Q: What does DFT-r2SCAN give for a Ga atom (bonded to 4 O; 3.11 Å from the defect) at an O vacancy holding two H (charge 0; as two H on metals; the missing O was bonded to 2 In and 2 Zn; nearest metals In at 2.0 Å, Zn at 2.2 Å, In at 2.3 Å, Zn at 2.5 Å and Zn at 3.5 Å) in a-InGaZnO4 (low density, 5.53 g/cc) (remark: such values missed their lab check; a learned potential made the glass)?
A: The C_Q (e²qQ/h) of ⁷¹Ga is 20.1 MHz and the quadrupole asymmetry parameter η is 0.65.

Task: estimate the DD-PBE0 on HSE06 geometries result for a nearest-neighbor As(Si)–F(i) pair in quartz (SiO2) (P3_221, #154) (charge -1, spin 1/2, about C1 symmetry, nucleus: O with 1 Si at 1.60 Å and 1 As at 1.84 Å, 1.84 Å from the atom with the most spin) (remark: this charge is never the stable one).
Answer: isotropic ¹⁷O HFCC -115 MHz, ¹⁷O dipolar hyperfine coupling T (A∥ = a_iso + 2T) -21.9 MHz, ¹⁷O NQCC -5.91 MHz and atomic spin population (Voronoi partitioning) 0.131 electrons